Q: What does PBEsol give for rock-salt silver monochloride (001) in #225 (thickness t = 8.4 Å)?
A: The electron affinity χ is 4.61 eV.
Experiment gives AgCl (Fm-3m) an electron affinity of 3 eV.